Calculated properties

Crystal & Symmetry & Method & V/N [Å3/atom] \\
\hline
GaAl3 & Pm-3m & revTPSS & 16.2 \\